Computed values

GGA-PBE gives the (100) surface of Na4AgCl5 [Immm] (6.0 Å film) a VBM depth below vacuum of 5.0 eV.